Computed values

As1 Hg1 P1 in C2 by r2SCAN+rVV10 (remark: without LO-TO splitting) → highest optical phonon frequency at Γ 383 cm^-1
La2 Mg1 O6 Rh1 in P-1 by DFT-r2SCAN (remark: has imaginary modes; without LO-TO splitting) → highest optical phonon frequency at Γ 696 cm^-1